Simulation summary

Calculations on the Al3Ti(110) slab with one Ag atom substituted at the Ti site 1.3 Å below its Al-terminated surface (optimized geometry has Ag off its nominal site) with BEEF-vdW on rescaled rev-vdW-DF2 geometries (remark: the same calculation in rev-vdW-DF2 missed its lab check on pure metals) yield an energy to replace one titanium atom with silver using the elemental solids as reservoirs of 1.56 eV and an E_segr from a like site at 4.0 Å depth to this site (negative if exothermic) of -0.04 eV.

With r2SCAN+rVV10 on rescaled rev-vdW-DF2 geometries, we obtain for substitutional Cl on one Si site 1.9 Å below the Si-terminated TaSi2(10-12) surface (optimized geometry has Cl off its nominal site) (remark: the same calculation in rev-vdW-DF2 missed its lab check on pure metals; a host atom moved far off its site; metastable, as a structure with a displaced host atom lies lower) a substitutional formation energy E_f (μ_Cl from gaseous HCl minus 1/2 H2, μ_Si from bulk solid Si) of 1.89 eV and an E_segr from a like site at 4.2 Å depth to this site (negative if exothermic) of -1.59 eV.

With r2SCAN+rVV10 on rescaled rev-vdW-DF2 geometries, we obtain for a single Ge-for-Si substitution 0.3 Å under the mixed Ni–Si termination of NiSi(111) (lattice parameters b < a < c) (remark: the same calculation in rev-vdW-DF2 missed its lab check on pure metals) an energy to replace one silicon atom with germanium using the elemental solids as reservoirs of -0.04 eV and an E_segr from a like site at 4.9 Å depth to this site (negative if exothermic) of -0.51 eV.

With BEEF-vdW on rescaled rev-vdW-DF2 geometries, we obtain for Ni-substituted tetragonal MoSi2(110) (one Mo site, 0.1 Å below the Mo/Si-terminated surface) (remark: the same calculation in rev-vdW-DF2 missed its lab check on pure metals) an energy change on replacing one Mo with Ni (solid Mo and ferromagnetic solid Ni reservoirs) of -0.55 eV and an E_segr from a like site at 4.6 Å depth to this site (negative if exothermic) of -2.71 eV.

Calculations on substitutional P at the Ti site 0.6 Å below the Si/Ti-terminated C54-TiSi2(131) surface (axis convention a < b < c, P relaxes away from the substitutional site) with BEEF-vdW on rescaled rev-vdW-DF2 geometries (remark: the same calculation in rev-vdW-DF2 missed its lab check on pure metals; run without spin, though it may be magnetic; metastable, as the impurity lies lower away from the site) yield a formation energy of substitutional P at the Ti site relative to PH3(g) − 3/2 H2(g) and Ti(s) of 2.05 eV and an E_segr from a like site at 4.6 Å depth to this site (negative if exothermic) of -1.56 eV.

Calculations on a substitutional Zn impurity at a lattice site 4.4 Å beneath the (111) surface of Ir with RPBE on rescaled rev-vdW-DF2 geometries (remark: the same calculation in rev-vdW-DF2 missed its lab check on pure metals) yield an energy to replace one iridium atom with zinc using the elemental solids as reservoirs of 0.15 eV.

Calculations on Hf in place of one Co atom in the top plane of the ferromagnetic Co(0001) surface with r2SCAN+rVV10 on rescaled rev-vdW-DF2 geometries (remark: the same calculation in rev-vdW-DF2 missed its lab check on pure metals) yield a substitution energy ΔE_sub (Hf source: solid Hf, Co sink: bulk ferromagnetic Co) of -0.26 eV and an E_segr from a like site at 4.0 Å depth to this site (negative if exothermic) of -0.66 eV.

With r2SCAN+rVV10 on rescaled rev-vdW-DF2 geometries, we obtain for Mo in place of one Ir atom 3.5 Å below the Si-terminated IrSi(011) surface (axes b < a < c) (remark: the same calculation in rev-vdW-DF2 missed its lab check on pure metals) an energy to replace one iridium atom with molybdenum using the elemental solids as reservoirs of 1.46 eV.

With rev-vdW-DF2, we obtain for Ru_W in WSi2(112) (tetragonal, Si-terminated, site depth 5.1 Å) (remark: this method missed its lab check on pure metals) an energy to replace one tungsten atom with ruthenium using the elemental solids as reservoirs of -0.34 eV.

Calculations on substitutional In on the Si site 0.6 Å below the Ni-terminated δ-Ni2Si(100) surface (b < a < c setting, In relaxes off-site) with BEEF-vdW on rescaled rev-vdW-DF2 geometries (remark: the same calculation in rev-vdW-DF2 missed its lab check on pure metals; the clean slab may be magnetic; run without spin, though it may be magnetic) yield a formation energy of substitutional In at the Si site relative to InH3(g) − 3/2 H2(g) and Si(s) of -1.12 eV.

With BEEF-vdW on rescaled rev-vdW-DF2 geometries, we obtain for the ZrSi2(021) slab with one Cu atom substituted at the Zr site 1.1 Å below its Si-terminated surface (axes c < a < b) (remark: the same calculation in rev-vdW-DF2 missed its lab check on pure metals) an energy to replace one zirconium atom with copper using the elemental solids as reservoirs of 3.01 eV and an E_segr from a like site at 4.6 Å depth to this site (negative if exothermic) of -0.91 eV.

With BEEF-vdW on rescaled rev-vdW-DF2 geometries, we obtain for As in place of one Al atom in the top plane of the Al-terminated RuAl(100) surface (remark: the same calculation in rev-vdW-DF2 missed its lab check on pure metals) a formation energy of substitutional As at the Al site relative to AsH3(g) − 3/2 H2(g) and Al(s) of -0.60 eV and an E_segr from a like site at 5.8 Å depth to this site (negative if exothermic) of -0.59 eV.

Calculations on a substitutional In impurity at a lattice site 2.1 Å beneath the (110) surface of Mo with BEEF-vdW on rescaled rev-vdW-DF2 geometries (remark: the same calculation in rev-vdW-DF2 missed its lab check on pure metals) yield a formation energy of substitutional In at the Mo site relative to InH3(g) − 3/2 H2(g) and Mo(s) of -0.75 eV and an E_segr from a like site at 4.4 Å depth to this site (negative if exothermic) of 0.21 eV.

Calculations on Sb in place of one Ru atom 2.1 Å below the Ru(0001) surface with BEEF-vdW on rescaled rev-vdW-DF2 geometries (remark: the same calculation in rev-vdW-DF2 missed its lab check on pure metals) yield a formation energy of substitutional Sb at the Ru site relative to SbH3(g) − 3/2 H2(g) and Ru(s) of -0.57 eV and an E_segr from a like site at 4.2 Å depth to this site (negative if exothermic) of -0.06 eV.

With RPBE on rescaled rev-vdW-DF2 geometries, we obtain for W in place of one Co atom 4.3 Å below the Co/Si-terminated CoSi(100) surface (remark: the same calculation in rev-vdW-DF2 missed its lab check on pure metals; the clean slab may be magnetic) a substitution energy ΔE_sub (W source: solid W, Co sink: bulk ferromagnetic Co) of 2.30 eV.

Calculations on Sn in place of one Ni atom 4.2 Å below the Al/Ni-terminated NiAl(110) surface with r2SCAN+rVV10 on rescaled rev-vdW-DF2 geometries (remark: the same calculation in rev-vdW-DF2 missed its lab check on pure metals) yield a substitution energy (Sn taken from solid α-Sn, Ni returned to ferromagnetic solid Ni) of 3.83 eV.

With rev-vdW-DF2, we obtain for a single B-for-Co substitution 2.1 Å under the mixed Al–Co termination of CoAl(110) (optimized geometry has B off its nominal site) (remark: this method missed its lab check on pure metals) a B_Co defect formation energy with chemical potentials from gas-phase BH3 minus 3/2 H2 for B and the ferromagnetic elemental solid for Co of 0.63 eV.

Calculations on a substitutional In impurity at a lattice site 2.2 Å beneath the (111) surface of Rh with BEEF-vdW on rescaled rev-vdW-DF2 geometries (remark: the same calculation in rev-vdW-DF2 missed its lab check on pure metals) yield a formation energy of substitutional In at the Rh site relative to InH3(g) − 3/2 H2(g) and Rh(s) of -2.40 eV and an E_segr from a like site at 4.3 Å depth to this site (negative if exothermic) of -0.23 eV.

With r²SCAN, we obtain for Ta on Ti's site in amorphous TiSi (mean over sites) (remark: not checked against measurements; a learned potential made the glass) a formation energy of the substitutional atom, bulk Ta and Ti references of 0.51 eV.

With r2SCAN+rVV10 on rescaled rev-vdW-DF2 geometries, we obtain for a single O-for-Ir substitution 2.3 Å under the mixed Al–Ir termination of IrAl(110) (optimized geometry has O off its nominal site) (remark: the same calculation in rev-vdW-DF2 missed its lab check on pure metals; metastable, as the impurity lies over 1 eV lower away from the site) a substitution energy ΔE_sub (O reservoir: H2O gas minus H2, Ir reservoir: solid Ir) of 2.23 eV and an E_segr from a like site at 4.4 Å depth to this site (negative if exothermic) of -0.34 eV.

Calculations on Sn substituting for one Ru atom at a depth of 0.2 Å in Ru/Si-terminated RuSi(110) (CsCl structure) (optimized geometry has Sn off its nominal site) with RPBE on rescaled rev-vdW-DF2 geometries (remark: the same calculation in rev-vdW-DF2 missed its lab check on pure metals) yield an energy to substitute tin for ruthenium, with solid α-tin and solid ruthenium as reservoirs of 1.35 eV and an E_segr from a like site at 4.2 Å depth to this site (negative if exothermic) of -3.51 eV.

With r²SCAN, we obtain for Mo at an Ru site in a-Ru50Ta50 (averaged over sites) (remark: not checked against measurements; a learned potential made the glass; only 2 sites gave a value) a formation energy of the substitutional atom, bulk Mo and Ru references of 0.71 eV.

With r2SCAN+rVV10 on rescaled rev-vdW-DF2 geometries, we obtain for the Mo3Si(110) slab with one F atom substituted at the Mo site 0.6 Å below its Si-terminated surface (optimized geometry has F off its nominal site) (remark: the same calculation in rev-vdW-DF2 missed its lab check on pure metals; metastable, as the impurity lies lower away from the site) a substitutional formation energy E_f (μ_F from gaseous HF minus 1/2 H2, μ_Mo from bulk solid Mo) of 1.63 eV and an E_segr from a like site at 4.1 Å depth to this site (negative if exothermic) of -1.86 eV.

Calculations on C in place of one Ni atom in the top plane of the ferromagnetic Ni(111) surface (optimized geometry has C off its nominal site) with r2SCAN+rVV10 on rescaled rev-vdW-DF2 geometries (remark: the same calculation in rev-vdW-DF2 missed its lab check on pure metals) yield a formation energy of substitutional C from gaseous CH4, yielding 2 H2(g) and ferromagnetic bulk Ni of 2.95 eV and an E_segr from a like site at 4.0 Å depth to this site (negative if exothermic) of -0.68 eV.

Calculations on a single Mo-for-Cu substitution in the uppermost atomic plane of Cu(100) with BEEF-vdW on rescaled rev-vdW-DF2 geometries (remark: the same calculation in rev-vdW-DF2 missed its lab check on pure metals; magnetic, but relaxed without spin) yield an energy to replace one copper atom with molybdenum using the elemental solids as reservoirs of 2.68 eV and an E_segr from a like site at 5.4 Å depth to this site (negative if exothermic) of 0.94 eV.

With r²SCAN, we obtain for Ta at an Ti site in a-TiN (averaged over sites) (remark: not checked against measurements; a learned potential made the glass) a formation energy of the substitutional atom, bulk Ta and Ti references of 1.09 eV.

With r2SCAN+rVV10 on rescaled rev-vdW-DF2 geometries, we obtain for the NbSi2(10-12) slab with one Cl atom substituted at the Nb site 1.2 Å below its Si-terminated surface (optimized geometry has Cl off its nominal site) (remark: the same calculation in rev-vdW-DF2 missed its lab check on pure metals; a host atom moved far off its site; metastable, as the impurity lies lower away from the site) a substitutional formation energy E_f (μ_Cl from gaseous HCl minus 1/2 H2, μ_Nb from bulk solid Nb) of 2.00 eV and an E_segr from a like site at 4.1 Å depth to this site (negative if exothermic) of -4.06 eV.

Calculations on W in place of one Ti atom 2.2 Å below the TiN(100) surface with RPBE on rescaled rev-vdW-DF2 geometries (remark: the same calculation in rev-vdW-DF2 missed its lab check on pure metals) yield an energy to replace one titanium atom with tungsten using the elemental solids as reservoirs of 3.32 eV and an E_segr from a like site at 4.2 Å depth to this site (negative if exothermic) of -0.17 eV.

With PBEsol on r2SCAN geometries, we obtain for Ag at an Ru site in a-Ru37Ta37N26 (averaged over sites) (remark: not checked against measurements; a learned potential made the glass; only 2 sites gave a value) a formation energy of the substitutional atom, bulk Ag and Ru references of 1.16 eV.

Calculations on Ir substituting for one Al atom at a depth of 4.9 Å in Al/Sc-terminated Al3Sc(111) with r2SCAN+rVV10 on rescaled rev-vdW-DF2 geometries (remark: the same calculation in rev-vdW-DF2 missed its lab check on pure metals) yield an energy to replace one aluminum atom with iridium using the elemental solids as reservoirs of -1.05 eV.

With RPBE on r2SCAN geometries, we obtain for Ru at an Hf site in a-Hf41Si11N48 (averaged over sites) (remark: not checked against measurements; a learned potential made the glass) a formation energy of the substitutional atom, bulk Ru and Hf references of 3.28 eV.

Calculations on Rh at an Pd site in a-Pd80Si20 (averaged over sites) with RPBE on r2SCAN geometries (remark: not checked against measurements; a learned potential made the glass) yield a formation energy of the substitutional atom, bulk Rh and Pd references of 0.33 eV.